DFT (r2SCAN) predicts that B3 BeSe has a lattice constant a of 5.168 Å, a density of 4.235 g/cm³, a mean distance to the nearest neighbour of 2.238 Å and a mean distance from Be to its 4 nearest neighbours of 2.238 Å. Experimentally, it has a = 5.139 Å (sphalerite, 298 K) and a density of 4.315 g/cm³ (sphalerite). rSCAN gives CaGa2Sn (space group P4/mmm) a calculated band gap of 0.00 eV. DFT (r2SCAN) predicts that a freestanding sheet of Hf3Se10TiZr has an electron affinity of 5.34 eV. DFT-PBEsol gives AgPdZn2 (space group #123) a density of states within about 0.4 eV of the Fermi level of 0.319 states/eV per atom. TM predicts that a (100) slab of AuRh2Y2 (space group #127) (d_slab = 7.1 Å) (remark: doubtful: it includes the strain energy of another functional's geometry) has a surface energy of 1.76 J/m2. DFT (r2SCAN) predicts that a (001) slab of Ba2Bi4Mg2Sc (space group #12) (d_slab = 14.4 Å) has a surface energy of 0.45 J/m2. MACE-MPA-0 (machine-learned potential) predicts that Sb-site Hg (HgSb) (site 1 of 3) in BiS6Sb3 (space group #11) (substitution level 1/12) has a substitution energy of 0.50 eV. SevenNet-0 (machine-learned potential) predicts that C5Hf3Zr2 (space group #139) (remark: without LO-TO splitting) has a top optical phonon of 620 cm-1. DFT (r2SCAN) predicts that Ag6GaIn (space group #123) has a volume of 17.7 Å³/atom. M11 gives Mg5Se6Sr (space group #12) a calculated band gap of 7.90 eV. DFT (r2SCAN) gives Ta-site Ti (TiTa) in IrTa3 (space group #223) (substitution level 1/24) a density of states within about 0.4 eV of the Fermi level of 0.474 states/eV per atom. DFT-PBEsol predicts that a (110) slab of AsBaCu (space group #109) (d_slab = 7.8 Å) has a calculated smallest direct gap of 0.490 eV. DFT (LDA) gives neutral Se on the Ag site (SeAg) in AgGa2LiSe4 (space group #82) (vs. pure elements, 32 atoms/cell) (remark: doubtful: it includes the strain energy of another functional's geometry) a defect formation energy of 1.68 eV. DFT-PBEsol gives Au3CaZn3 (space group #176) an energy of formation of -0.35 eV/atom. hybrid DFT (HSE06) predicts that a (111) slab of Ni2Si (space group #225) (d_slab = 9.1 Å) has a calculated band gap of 0.00 eV. When bulk Ni2Si (Pnma) is measured, the band gap is 0 eV (metallic, no gap). HISS predicts that F6PbPd (space group #166) has a calculated widest gap near the Fermi level of 4.022 eV and a calculated gap between filled and empty levels of 4.022 eV. SCAN predicts that a neutral Rb monovacancy (VRb) in Rb2Se5 (space group #12) (28-atom simulation cell, Se-rich chemical potentials) (remark: doubtful: it includes the strain energy of another functional's geometry) has a defect formation energy of 0.70 eV. DFT (r2SCAN) gives Cl-site Se (SeCl) (next to 2 Cd) in CdCl4K2 (space group #12) (substitution level 1/16) a net spin moment of the cell of 1 μB and a largest spin moment on one atom of 0.653 μB. HISS predicts that a (100) slab of AsGa3NSb (space group #44) (d_slab = 5.6 Å) has an ionization energy of 4.85 eV. DFT (r2SCAN) predicts that a (010) slab of B2FeNi (space group #11) (d_slab = 6.0 Å) has a density of states within about 0.2 eV of the Fermi level of 0.509 states/eV per atom, a spin polarisation near the Fermi level of 0.55 % and a largest spin moment on one atom of 2.144 μB. PET-OMat-S (machine-learned potential) predicts that Co6IrNi5 (space group #71) has an energy of formation of 0.01 eV/atom. DFT (r2SCAN) gives Ir2La2Ni (space group #71) an energy of formation of -0.62 eV/atom. MACE-MPA-0 (machine-learned potential) gives a neutral Al monovacancy (VAl) in AlAuSc (space group #190) (vs. pure elements, 36 atoms/cell) (remark: doubtful) a defect formation energy of 1.80 eV. hybrid DFT (HSE06) gives BaCrO4 (space group Pnma) a calculated smallest direct gap of 4.580 eV. Experiment gives it a band gap of 2.63 eV. hybrid DFT (HSE06) gives a (110) slab of Bi2O7Si2 (space group #12) (d_slab = 16.7 Å) an ionization energy of 7.01 eV. HSE03 gives a (10-10) slab of HfMgN2 (space group #166) (d_slab = 5.5 Å) an electron affinity of 4.05 eV. WC predicts that a neutral V vacancy in V2MoRu (space group P4/mmm) (32-atom cell, from the pure elements) (remark: doubtful: it includes the strain energy of another functional's geometry) has a defect formation energy of 3.42 eV. hybrid DFT (HSE06) gives the (010) surface of Ta4Pd (space group Fmmm) (9.0 Å film) a density of states within about 0.2 eV of the Fermi level of 0.778 states/eV per atom. MS0 predicts that Ca4Hf4Ge4O19Cl (space group C2) has a calculated widest gap near the Fermi level of 3.765 eV and a calculated gap between filled and empty levels of 0.000 eV. DFT (r2SCAN) gives a (100) slab of LaSiZr (space group #129) (d_slab = 4.3 Å) a mean distance to the nearest neighbour of 2.811 Å, a distance between the film's outermost nuclei of 2.491 Å and a shortest distance between two atoms of 2.733 Å. HSE12s predicts that a (001) slab of C3MoTi3 (space group #63) (d_slab = 10.7 Å) has a density of states within about 0.2 eV of the Fermi level of 0.244 states/eV per atom. SCAN+rVV10 predicts that Al-site Ga (GaAl) in AlNO2Zn2 (space group #36) (substitution level 1/6) has a calculated widest gap near the Fermi level of 2.101 eV and a calculated gap between filled and empty levels of 2.101 eV.